monoclinic HfO2 (space group P21/c), interstitial Ru, net spin 0 μB at charge 0 and 1 μB at charge -1, in a metastable form at charge -1; DD-r2SCAN (remark: one charge is never the lowest (negative U)); configuration coordinate displacement ΔQ for the 0/-1 transition 2.08 amu^½ Å; largest shift in atomic position between the relaxed 0 and -1 charge states 0.10 Å
beta-Si<sub>3</sub>N<sub>4</sub> (space group #176), Ge replacing N (Ge<sub>N</sub>), nitrogen site having 3 silicon neighbours, mean distance 1.74 Å, excess of spin-up over spin-down worth 1 μB at charge 0 and 0 μB at charge -1, charge 0 relaxed to a metastable form; HSE06 hybrid DFT (remark: one charge is never the lowest (negative U); it has rearranged away from the named sites); configuration coordinate displacement ΔQ for the 0/-1 transition 6.66 amu^½ Å; largest shift in atomic position between the relaxed 0 and -1 charge states 0.73 Å